Computed values

Q: What does r²SCAN+rVV10 give for a shorted FeCAP made of (001)-oriented Pca21 Hf₀.₅Zr₀.₅O₂ and Pt(110) electrodes (8 cation planes thick, ordered alloy, fcc Pt strained to fit the film, abrupt single-domain model, polarization counted from cubic fluorite) (remark: the same calculation in HSE06 missed its lab check; the electrode is strained by up to 5.7%; an electrode reconstructed)?
A: The hole injection barrier at the electrode to which the polarization points is 1.31 eV.

Task: estimate the LDA on r²SCAN+rVV10 geometries result for a CoAl(110)/Pca2_1-HfO₂(001)/CoAl(110) heterostructure under short-circuit boundary conditions (8 cation planes thick, CsCl-type CoAl strained to fit the film, abrupt single-domain model, polarization counted from cubic fluorite) (remark: the same calculation in HSE06 missed its lab check; the electrode is strained by up to 7.3%).
Answer: hole injection barrier at the electrode to which the polarization points 1.91 eV

Q: What does spin-polarized r²SCAN+rVV10 on geometries relaxed without spin give for a Pca21 Hf₀.₅Zr₀.₅O₂(001) capacitor with NiO₂-terminated LaNiO₃(001) electrodes under short-circuit boundary conditions (8 cation planes thick, ordered alloy, cubic perovskite LaNiO3 strained to fit the film, abrupt single-domain model, polarization counted from cubic fluorite) (remark: the same calculation in HSE06 missed its lab check; the electrode is strained by up to 6.2%; an electrode reconstructed; a band edge is near the Fermi level in r2SCAN+rVV10, so carriers may spill into the film)?
A: The φ_Bp at the interface where P points from the electrode into the film is 0.09 eV and the hole injection barrier at the electrode to which the polarization points is 0.22 eV.

Q: What does PBEsol on r²SCAN+rVV10 geometries give for ferroelectric orthorhombic (Pca2_1) HfO₂(001) sandwiched between short-circuited Ni-terminated NiSi₂(001) electrodes (8 cation planes thick, fluorite-type NiSi2 strained to fit the film, abrupt single-domain model, polarization counted from cubic fluorite) (remark: the same calculation in HSE06 missed its lab check; the electrode is strained by up to 6.7%)?
A: The hole injection barrier at the electrode to which the polarization points is 1.53 eV.